Calculated properties

| crystal | space group | system | theory | remark | result |
|---|---|---|---|---|---|
| tetragonal C₂NNbTi₂ | No. 107 | - | GGA-PBEsol | - | computed E_gap 0.00 eV |
| Ta3W2Ru | P4/mmm | - | r²SCAN+SOC | doubtful: it includes the strain energy of another functional's geometry | ΔH_f -0.26 eV per atom |
| Mg2C3 | Pnnm | Ta substituting for Mg, 1 in 16 | GGA-PBEsol | doubtful | ΔE_sub 2.15 eV |
| trigonal Ge₂Ta | No. 153 | - | GGA-PBEsol | - | N(E) within ~0.4 eV of E_F 0.323 states/eV per atom |